Simulation summary

formula, symmetry, case, method, remark, surface energy [J/m2]
(110) LaInOSe2 surface, Aem2, t_film = 10.6 Å, r²SCAN, -, 0.59
(001) Ca5Pd2 surface, C2/c, t_film = 7.6 Å, HSE, doubtful: it includes the strain energy of another functional's geometry, 0.67
(10-10) Mg3RhPt2In3 surface, P-62m, t_film = 20.0 Å, PET-OMat-S (machine-learned potential), -, 0.98
(11-20) LaRu surface, P6_3/mmc, t_film = 9.7 Å, LDA, doubtful: it includes the strain energy of another functional's geometry, 1.17
(110) Zr2AgIn surface, P4/mmm, t_film = 6.6 Å, r²SCAN+rVV10, -, 1.66
(110) Nb4Mn5Al surface, P4/mmm, t_film = 8.6 Å, BEEF-vdW, doubtful: it includes the strain energy of another functional's geometry, 2.39
(010) BaCaZn surface, C2/m, t_film = 4.4 Å, r²SCAN+SOC, doubtful: it includes the strain energy of another functional's geometry, 0.47
(110) YbHg surface, Pm-3m, t_film = 15.6 Å, GGA-PBEsol, -, 0.89
LaCo4B4, P42/n, "(001) surface, 5.6 Å film", HSE, doubtful: it includes the strain energy of another functional's geometry, 2.71
La4RuIr, Cmmm, "(010) surface, 14.2 Å film", r²SCAN, -, 0.72
(100) Mg3Ru surface, I4/mmm, t_film = 6.1 Å, GGA-PBEsol, doubtful: the cell's symmetry or starting geometry may have kept it from a lower structure, 1.15
YNi2SiP, I4mm, "(100) surface, 3.9 Å film", GGA-PBEsol, -, 1.86
(100) FeCoPt surface, Imm2, t_film = 3.9 Å, EAM (force field), -, 2.74
(010) NbW2Mo3 surface, Cmmm, t_film = 19.0 Å, r²SCAN, -, 4.18
Ca4PdIn, C2/c, "(010) surface, 13.8 Å film", r²SCAN, -, 0.54
CoPt2Al4, R-3m, "(10-11) surface, 10.7 Å film", PET-OMat-S (machine-learned potential), -, 1.66